Calculated properties

* cubic SiC (F-43m), intrinsic stacking fault on (111), under 2% compressive biaxial strain in the plane, repeated every 51 Å: HSE06 on r²SCAN geometries (remark: not checked against measurements) theoretical bandgap of the fault-free crystal 2.103 eV